Calculated properties

compound	space group	case	theory	remark	maximum site-projected spin moment [μB]
Ba₃SrTa₂O₉	P3̄m1, no. 164	substitutional carbon on the oxygen site (CO) (6-fold site), 11.1% C doping	DFT (LDA)	doubtful: differences from other cells or methods may come from unequal k-meshes, smearings or other settings	0.711
LaCrS₃	Pnma, no. 62	(001)-oriented surface, 19.4 Å slab	optB88-vdW	-	3.055
CaMgV₄O₁₀	Amm2, no. 38	-	hybrid DFT (HSE06)	-	0.781
VNbO4	I41/a	-	hybrid DFT (HSE06)	-	1.630